{"formula": "Al4Pd3", "sg": "Cmmm", "xc": "r2SCAN", "density [g/cm³]": 6.63, "cohesive energy [eV/atom]": 4.56, "states at Fermi level [per eV per atom]": 0.316}
{"formula": "zinc fluoroberyllate", "sg": "Cmcm", "xc": "r2SCAN", "density [g/cm³]": 3.81, "energy above competing phases [meV/atom]": 34, "cohesive energy [eV/atom]": 4.48}
{"formula": "Bi2AlZr4N2", "sg": "P6_3/mmc", "xc": "r2SCAN", "density [g/cm³]": 7.88, "energy above competing phases [meV/atom]": 96, "cohesive energy [eV/atom]": 5.54, "states at Fermi level [per eV per atom]": 0.34}
{"formula": "zinc(II) chloride", "sg": "P2_1/c", "xc": "r2SCAN+rVV10", "density [g/cm³]": 3.16, "energy above competing phases [meV/atom]": -737, "cohesive energy [eV/atom]": 2.86, "experiment": "density = 2.98 g/cm³ (γ, calculated from lattice parameters); ZnCl2 (phase not stated): cohesive energy = 789.14 kJ/mol, or 2.7263 eV per atom (enthalpy of atomisation at 298.15 K)"}
{"formula": "CaC3H3Br2", "sg": "P-3", "xc": "r2SCAN", "density [g/cm³]": 2.66, "energy above competing phases [meV/atom]": 36, "cohesive energy [eV/atom]": 4.68}
{"formula": "TcMo5Ge6Si6", "sg": "P2/c", "xc": "r2SCAN", "density [g/cm³]": 7.72, "energy above competing phases [meV/atom]": 60, "cohesive energy [eV/atom]": 5.03, "states at Fermi level [per eV per atom]": 0.22}
{"formula": "barium metaniobate", "sg": "C222_1", "xc": "r2SCAN", "density [g/cm³]": 5.61, "energy above competing phases [meV/atom]": 7, "cohesive energy [eV/atom]": 6.66, "experiment": "BaNb2O6 (phase not stated): density = 5.44 g/cm³"}
{"formula": "Ag2Cd2InV3O12", "sg": "Cc", "xc": "r2SCAN", "density [g/cm³]": 5.51, "energy above competing phases [meV/atom]": 4, "cohesive energy [eV/atom]": 4.83}